{"compound": "NiCo2S4", "space_group": "Fd-3m", "system": "+1.6% uniaxial strain along [110], other dimensions held", "method": "PET-OMat-S (machine-learned potential)", "energy difference ΔE with respect to the unstrained lattice [meV per atom]": 1.741, "tension-positive uniaxial stress [GPa]": 2.811}
{"compound": "stannic bromide", "space_group": "P2₁/c", "system": "shear strain of +0.75% between the [010] and [001] directions", "method": "rev-vdW-DF2", "energy difference ΔE with respect to the unstrained lattice [meV per atom]": 0.028, "shear component of the stress tensor [GPa]": 0.034}
{"compound": "ordered Sn₀.₂Si₀.₈C", "space_group": "R3m", "system": "biaxially strained by +4.5% in the (0001) plane", "method": "DFT-PBE", "energy difference ΔE with respect to the unstrained lattice [meV per atom]": 63.53, "average in-plane normal stress (+ tensile, − compressive) [GPa]": 17.88}
{"compound": "ordered Ge₀.₂₅Si₀.₇₅O₂", "space_group": "Cmmm", "system": "biaxially strained by -1.5% in the (001) plane", "method": "PET-MAD-S 1.6 (machine-learned potential)", "energy difference ΔE with respect to the unstrained lattice [meV per atom]": 5.864, "average in-plane normal stress (+ tensile, − compressive) [GPa]": -7.926}
{"compound": "copper(II) oxide", "space_group": "P4₂/mmc", "system": "uniaxial strain ε = +2.4% along [001]", "method": "CHGNet 0.3.0 (machine-learned potential)", "energy difference ΔE with respect to the unstrained lattice [meV per atom]": 3.307, "tension-positive uniaxial stress [GPa]": 3.848}
{"compound": "strontium hafnium oxide", "space_group": "Cmcm", "system": "uniaxial strain ε = -0.5% along [100]", "method": "DFT-PBE", "energy difference ΔE with respect to the unstrained lattice [meV per atom]": 0.336, "tension-positive uniaxial stress [GPa]": -1.332}
{"compound": "Ag2CuIn3Sn2", "space_group": "Pm", "system": "+0.75% shear strain between [010] and [100]", "method": "PET-OMAD-S (machine-learned potential)", "energy difference ΔE with respect to the unstrained lattice [meV per atom]": 0.067, "shear component of the stress tensor [GPa]": 0.119}
{"compound": "21R-SiC", "space_group": "R3m", "system": "-1% biaxial strain in the (0001) plane", "method": "PET-MAD-S 1.6 (machine-learned potential)", "energy difference ΔE with respect to the unstrained lattice [meV per atom]": 3.580, "average in-plane normal stress (+ tensile, − compressive) [GPa]": -5.675}
{"compound": "InGaAlSb₃", "space_group": "P3m1", "system": "biaxially strained by +0.5% in the (0001) plane", "method": "AM05", "energy difference ΔE with respect to the unstrained lattice [meV per atom]": 0.310, "average in-plane normal stress (+ tensile, − compressive) [GPa]": 0.487}
{"compound": "Cd6SeSTe4", "space_group": "P3", "system": "+1.2% uniaxial strain along [1-100]", "method": "DFT (LDA)", "energy difference ΔE with respect to the unstrained lattice [meV per atom]": 0.524, "tension-positive uniaxial stress [GPa]": 0.511}
{"compound": "TaNbO₅", "space_group": "Pm", "system": "biaxially strained by +2% in the (010) plane", "method": "DFT-PBE", "energy difference ΔE with respect to the unstrained lattice [meV per atom]": 14.59, "average in-plane normal stress (+ tensile, − compressive) [GPa]": 7.612}
{"compound": "Ba₂ScTaO₆", "space_group": "Pmm2", "system": "biaxially strained by -1% in the (010) plane", "method": "DFT-PBEsol", "energy difference ΔE with respect to the unstrained lattice [meV per atom]": 3.274, "average in-plane normal stress (+ tensile, − compressive) [GPa]": -3.719}
{"compound": "CdZnIn₄O₈", "space_group": "F4̄3m", "system": "biaxially strained by +2% in the (110) plane", "method": "DFT-PBEsol", "energy difference ΔE with respect to the unstrained lattice [meV per atom]": 6.673, "average in-plane normal stress (+ tensile, − compressive) [GPa]": 4.441}
{"compound": "NaSr3BiO6", "space_group": "R-3c", "system": "+2.4% uniaxial strain along [1-100]", "method": "MACE-MPA-0 (machine-learned potential)", "energy difference ΔE with respect to the unstrained lattice [meV per atom]": 2.413, "tension-positive uniaxial stress [GPa]": 1.989}
{"compound": "HfZrSi2O8", "space_group": "I-4m2", "system": "+2.25% shear strain between [110] and [001]", "method": "PET-OMat-S+D3(BJ) (machine-learned potential)", "energy difference ΔE with respect to the unstrained lattice [meV per atom]": 1.849, "shear component of the stress tensor [GPa]": 2.411}
{"compound": "GeBi₄Te₇", "space_group": "P3̄m1", "system": "+3% (0001) biaxial strain, out-of-plane dimension fixed", "method": "GFN1-xTB (tight binding)", "energy difference ΔE with respect to the unstrained lattice [meV per atom]": 17.80, "average in-plane normal stress (+ tensile, − compressive) [GPa]": 2.998}